HfNbV2N4 (P3m1) by r²SCAN -> calculated band-gap energy 0.00 eV
In1 Ni6 Sn1 (#187) by r2SCAN+SOC -> calculated band-gap energy 0.00 eV
C1 Zn2 (#194) by PBEsol+D3(BJ) -> calculated band-gap energy 0.00 eV
La2Ag3NiAl2 (P3m1), on the lattice of La2Pd3NiAl2 by HSE -> calculated band-gap energy 0.00 eV
Al2 Au2 La1 Zn1 (#164) by HSE -> calculated band-gap energy 0.00 eV
Nb1 Pt2 Se4 Te2 (#12), using the VPt2Se4Te2 cell parameters by PBEsol+DMFT -> calculated band-gap energy 0.00 eV
Ag1 Au1 Ta3 (#107) by r²SCAN -> calculated band-gap energy 0.00 eV
orthorhombic PbCl2, P = 8 GPa by HSE -> calculated band-gap energy 4.45 eV [measured: PbCl2 (orthorhombic, Pnma) at ambient pressure: band gap 4.88 eV (298 K)]
Ga3 Ge2 Ni1 Sc3 (#189) by r²SCAN -> calculated band-gap energy 0.00 eV
delafossite CuInO2 (#166), uniaxial [11-20] strain of +1.5%, laterally clamped by TASK -> calculated band-gap energy 1.22 eV
In5 Sb3 Sn1 Te1 (#1), [010] axis strained uniaxially by -3.6% by HSEsol (remark: doubtful: the gap is so narrow that the bands may be crossed or inverted) -> calculated band-gap energy 0.13 eV
GeSi3 (R3m) by PBE0 -> calculated band-gap energy 1.73 eV
Li2CdSnS4 (I-42m), +3% biaxial strain in the (001) plane by rMGGAC -> calculated band-gap energy 2.69 eV [measured: unstrained Li2CdSnS4 (orthorhombic, Pmn21): band gap 3.26 eV]
Be1 O2 (#205) by ωB97X -> calculated band-gap energy 12.40 eV
S4 Ti1 V1 (#10) by HSE06+D3(BJ) -> calculated band-gap energy 0.00 eV
Au1 Sb1 Sr1 (#187), uniaxial [11-20] strain of +1.6%, laterally clamped by HSE -> calculated band-gap energy 0.00 eV
Al1 In2 O6 Sc1 (#12) by HSE12s -> calculated band-gap energy 3.60 eV
Hf1 Ni1 (#129) by r²SCAN -> calculated band-gap energy 0.00 eV
ordered Sc0.4Al0.6N (#44) by HSE -> calculated band-gap energy 3.89 eV
AgHg2GaS4 (I-42m) by GGA-PBEsol (remark: doubtful: the gap is so narrow that the bands may be crossed or inverted) -> calculated band-gap energy 0.11 eV
MgCdZnS3 (P3m1), -3.6% biaxial strain in the (0001) plane, other dimensions held by HSE -> calculated band-gap energy 2.84 eV
ordered Ga0.5Al0.5Sb (#160) by HSE -> calculated band-gap energy 1.18 eV
ZnC4H4SeS3 (#1), P = 2 GPa by GGA-PBEsol -> calculated band-gap energy 1.91 eV
Ag1 K1 O2 (#15) by DD-r2SCANH -> calculated band-gap energy 3.98 eV
CdAl4P4Se (R3m) by optB86b-vdW -> calculated band-gap energy 1.48 eV
In7 Zn2 (#162) by r²SCAN (remark: doubtful: it relaxed to a cell whose proportions differ from the given one's by over 8%) -> calculated band-gap energy 0.00 eV
Br3 Te1 (#8), P = 0.5 GPa by LC-ωPBE -> calculated band-gap energy 7.30 eV
Se2 Te1 (#92) by PBE0-1/3 -> calculated band-gap energy 2.34 eV
Hf1 In4 Ta1 (#123), (001) plane strained biaxially by +2%, remaining dimensions unchanged by HISS+SOC -> calculated band-gap energy 0.00 eV
Ba1 Pd1 Si1 Zn2 (#107), [110]–[001] shear strain: +1.5% by HSE -> calculated band-gap energy 0.00 eV
CsCl-type BaTe, biaxially strained by -0.5% in the (001) plane by AM05 -> calculated band-gap energy 0.72 eV
Ag1 Al1 (#198) by OFR2 -> calculated band-gap energy 0.00 eV